First-principles data

[DD-RSH-CAM] rhombohedral Pb₂ZrTiO₆ [R3m], Ir substituting for Ti: zero phonon line (electron capture at charge 0) = 2.58 eV, relaxation energy (electron capture at charge 0) = 0.85 eV, mean phonon energy (electron capture at charge 0) = 78 meV, lower bound on the Huang Rhys factor (electron capture at charge 0) = 10.8, classical barrier to nonradiative capture (electron capture at charge 0) = 0.89 eV, emission peak if radiative (electron capture at charge 0) = 1.73 eV
[HSE06] wurtzite InN [P6₃mc], Pd in an interstitial position (remark: an unsure finite-size correction; a lower state may be missing; a charge may not be stable; this method missed its lab check on levels): zero phonon line (electron capture at charge +2) = 0.43 eV, relaxation energy (electron capture at charge +2) = 0.48 eV, mean phonon energy (electron capture at charge +2) = 47 meV, classical barrier to nonradiative capture (electron capture at charge +2) = 0.00 eV
[r²SCAN+rVV10 with HSE06 band edges] monoclinic As₂Se₃, Bi substituting for Se, on the 4e site with 2 As neighbours at a mean 2.45 Å (remark: this method missed its lab check on levels): zero phonon line (hole capture at charge -1) = 1.10 eV, relaxation energy (hole capture at charge -1) = 0.13 eV, mean phonon energy (hole capture at charge -1) = 20 meV, lower bound on the Huang Rhys factor (hole capture at charge -1) = 6.6, classical barrier to nonradiative capture (hole capture at charge -1) = 1.79 eV, emission width at 300 K (hole capture at charge -1) = 0.20 eV
[r²SCAN with HSE06 band edges] monoclinic WO₃ [P2₁/c], Sr substituting for W: zero phonon line (electron capture at charge +4) = 2.13 eV, relaxation energy (electron capture at charge +4) = 0.90 eV, emission width at 300 K (electron capture at charge +4) = 0.63 eV
[DD-RSH-CAM] cubic CaF₂ [Fm3̄m], As substituting for F (remark: a charge may not be stable): zero phonon line (hole capture at charge +2) = 6.71 eV, relaxation energy (hole capture at charge +2) = 1.81 eV, mean phonon energy (hole capture at charge +2) = 49 meV, lower bound on the Huang Rhys factor (hole capture at charge +2) = 37.0, classical barrier to nonradiative capture (hole capture at charge +2) = 3.33 eV, emission peak if radiative (hole capture at charge +2) = 4.90 eV
[HSE06] c-BN, Br substituting for N: zero phonon line (hole capture at charge +1) = 4.55 eV, relaxation energy (hole capture at charge +1) = 1.07 eV, mean phonon energy (hole capture at charge +1) = 108 meV, lower bound on the Huang Rhys factor (hole capture at charge +1) = 10.0, classical barrier to nonradiative capture (hole capture at charge +1) = 2.82 eV, emission peak if radiative (hole capture at charge +1) = 3.48 eV
[r²SCAN with HSE06 band edges] alpha-quartz GeO₂, Pb substituting for Ge: zero phonon line (hole capture at charge -2) = 3.95 eV, relaxation energy (hole capture at charge -2) = 1.13 eV, mean phonon energy (hole capture at charge -2) = 44 meV, classical barrier to nonradiative capture (hole capture at charge -2) = 1.75 eV, emission width at 300 K (hole capture at charge -2) = 0.63 eV
[DD-RSH-CAM] cubic AlSb [F4̄3m], Bi substituting for Al: zero phonon line (electron capture at charge +1) = 1.07 eV
[r²SCAN+rVV10 with HSE06 band edges] orthorhombic Sb₂S₃, Ge substituting for Sb, on the 4c site with 5 S neighbours at a mean 2.70 Å (remark: this method missed its lab check on levels): zero phonon line (electron capture at charge 0) = 1.36 eV, relaxation energy (electron capture at charge 0) = 0.61 eV, mean phonon energy (electron capture at charge 0) = 25 meV, lower bound on the Huang Rhys factor (electron capture at charge 0) = 24.9, classical barrier to nonradiative capture (electron capture at charge 0) = 0.23 eV, emission width at 300 K (electron capture at charge 0) = 0.43 eV
[DD-RSH-CAM] cubic ordered Mg₀.₇₅Cd₀.₂₅Te [P4̄3m], Fe substituting for Mg, an ordered alloy (remark: this method missed its lab check on levels): zero phonon line (electron capture at charge +1) = 3.07 eV, relaxation energy (electron capture at charge +1) = 0.27 eV, mean phonon energy (electron capture at charge +1) = 24 meV, lower bound on the Huang Rhys factor (electron capture at charge +1) = 11.2, classical barrier to nonradiative capture (electron capture at charge +1) = 7.15 eV, emission peak if radiative (electron capture at charge +1) = 2.80 eV
[r²SCAN with HSE06 band edges] ferroelectric orthorhombic HfO₂, Mn in an interstitial position (remark: a lower state may be missing): zero phonon line (electron capture at charge +3) = 3.52 eV, relaxation energy (electron capture at charge +3) = 1.01 eV, mean phonon energy (electron capture at charge +3) = 61 meV, lower bound on the Huang Rhys factor (electron capture at charge +3) = 16.6, classical barrier to nonradiative capture (electron capture at charge +3) = 1.56 eV, emission width at 300 K (electron capture at charge +3) = 0.64 eV
[DD-RSH-CAM] cubic ordered In₀.₂₅Al₀.₇₅P [P4̄3m], Pd in an interstitial position, an ordered alloy (remark: a lower state may be missing; this method missed its lab check on levels): zero phonon line (electron capture at charge +1) = 2.30 eV, relaxation energy (electron capture at charge +1) = 0.26 eV, mean phonon energy (electron capture at charge +1) = 33 meV, lower bound on the Huang Rhys factor (electron capture at charge +1) = 7.8, classical barrier to nonradiative capture (electron capture at charge +1) = 4.05 eV, emission peak if radiative (electron capture at charge +1) = 2.04 eV
[r²SCAN with HSE06 band edges + a polaron self-interaction correction] tetragonal Zn₂SnO₄ [P4₁22], Ti substituting for Zn, on the 4a site with 6 O neighbours at a mean 2.13 Å (remark: this method missed its lab check on levels): zero phonon line (hole capture at charge +1) = 2.39 eV, relaxation energy (hole capture at charge +1) = 0.74 eV, mean phonon energy (hole capture at charge +1) = 67 meV, lower bound on the Huang Rhys factor (hole capture at charge +1) = 11.1, classical barrier to nonradiative capture (hole capture at charge +1) = 0.91 eV, emission width at 300 K (hole capture at charge +1) = 0.57 eV
[r²SCAN with HSE06 band edges + a polaron self-interaction correction] ordered Hf₀.₅Zr₀.₅O₂ [P2₁], K in an interstitial position, an ordered alloy (remark: a lower state may be missing; the carriers may be the host's own): zero phonon line (hole capture at charge 0) = 4.54 eV, relaxation energy (hole capture at charge 0) = 1.12 eV, mean phonon energy (hole capture at charge 0) = 58 meV, lower bound on the Huang Rhys factor (hole capture at charge 0) = 19.2, classical barrier to nonradiative capture (hole capture at charge 0) = 2.62 eV, emission width at 300 K (hole capture at charge 0) = 0.67 eV
[r²SCAN with HSE06 band edges] B-Ta2O5 [C2/c], Br on O's site, on the 4e site with 2 Ta neighbours at a mean 1.91 Å (remark: this method missed its lab check on levels): zero phonon line (electron capture at charge +2) = 3.90 eV, relaxation energy (electron capture at charge +2) = 0.83 eV, mean phonon energy (electron capture at charge +2) = 54 meV, lower bound on the Huang Rhys factor (electron capture at charge +2) = 15.5, classical barrier to nonradiative capture (electron capture at charge +2) = 2.82 eV, emission width at 300 K (electron capture at charge +2) = 0.56 eV
[HSE06] cubic ordered In₀.₂₅Al₀.₇₅As [P4̄3m], Sr substituting for Al, an ordered alloy (remark: not checked against measurements): zero phonon line (electron capture at charge 0) = 1.69 eV, relaxation energy (electron capture at charge 0) = 0.21 eV, mean phonon energy (electron capture at charge 0) = 26 meV, classical barrier to nonradiative capture (electron capture at charge 0) = 2.63 eV, emission peak if radiative (electron capture at charge 0) = 1.48 eV, emission width at 300 K (electron capture at charge 0) = 0.25 eV
[r²SCAN with HSE06 band edges] MgAl₂O₄ spinel, Sb substituting for Mg: zero phonon line (electron capture at charge +2) = 4.40 eV, relaxation energy (electron capture at charge +2) = 1.26 eV, mean phonon energy (electron capture at charge +2) = 90 meV, lower bound on the Huang Rhys factor (electron capture at charge +2) = 13.9, classical barrier to nonradiative capture (electron capture at charge +2) = 1.96 eV, emission width at 300 K (electron capture at charge +2) = 0.82 eV
[HSE06] α-TeO₂ [P4₁2₁2], Pd substituting for Te: zero phonon line (electron capture at charge -1) = 2.90 eV, relaxation energy (electron capture at charge -1) = 1.15 eV, mean phonon energy (electron capture at charge -1) = 56 meV, lower bound on the Huang Rhys factor (electron capture at charge -1) = 20.7, classical barrier to nonradiative capture (electron capture at charge -1) = 0.67 eV, emission peak if radiative (electron capture at charge -1) = 1.75 eV
[r²SCAN+rVV10 with HSE06 band edges] 1T-HfS2 [P-3m1], Cu on Hf's site (remark: a lower state may be missing; this method missed its lab check on levels): zero phonon line (hole capture at charge -2) = 0.96 eV, relaxation energy (hole capture at charge -2) = 0.54 eV, mean phonon energy (hole capture at charge -2) = 19 meV, lower bound on the Huang Rhys factor (hole capture at charge -2) = 28.7, classical barrier to nonradiative capture (hole capture at charge -2) = 0.08 eV, emission width at 300 K (hole capture at charge -2) = 0.40 eV
[HSE06] orthorhombic ordered Mg₀.₅Zn₀.₅O [Pmc2₁], Ba substituting for Mg, an ordered alloy: zero phonon line (electron capture at charge +1) = 3.67 eV, relaxation energy (electron capture at charge +1) = 0.82 eV, mean phonon energy (electron capture at charge +1) = 50 meV, lower bound on the Huang Rhys factor (electron capture at charge +1) = 16.5, classical barrier to nonradiative capture (electron capture at charge +1) = 2.45 eV, emission peak if radiative (electron capture at charge +1) = 2.84 eV
[r²SCAN+rVV10 with HSE06 band edges] α-MoTe₂, Al in an interstitial position (remark: a lower state may be missing): zero phonon line (electron capture at charge 0) = 0.62 eV, relaxation energy (electron capture at charge 0) = 0.04 eV, emission width at 300 K (electron capture at charge 0) = 0.11 eV
[r²SCAN with HSE06 band edges] alpha-AlF₃ [R3̄c], vanadium substituting for Al (remark: this method missed its lab check on levels): zero phonon line (electron capture at charge +1) = 6.70 eV, relaxation energy (electron capture at charge +1) = 1.49 eV, mean phonon energy (electron capture at charge +1) = 86 meV, lower bound on the Huang Rhys factor (electron capture at charge +1) = 17.4, classical barrier to nonradiative capture (electron capture at charge +1) = 4.57 eV, emission width at 300 K (electron capture at charge +1) = 0.87 eV
[r²SCAN with HSE06 band edges] FeSi-type RuSi [P213], interstitial Ar (remark: an unsure finite-size correction; a lower state may be missing; the carriers may be the host's own; a charge may not be stable; this method missed its lab check on levels): zero phonon line (hole capture at charge +1) = 0.42 eV
[HSE06] tetragonal ordered Ga₀.₅Al₀.₅Sb [P4̄m2], Mn in an interstitial position, an ordered alloy (remark: a lower state may be missing; this method missed its lab check on levels): zero phonon line (hole capture at charge +1) = 0.62 eV, relaxation energy (hole capture at charge +1) = 0.15 eV, mean phonon energy (hole capture at charge +1) = 23 meV, lower bound on the Huang Rhys factor (hole capture at charge +1) = 6.7, classical barrier to nonradiative capture (hole capture at charge +1) = 0.36 eV, emission peak if radiative (hole capture at charge +1) = 0.47 eV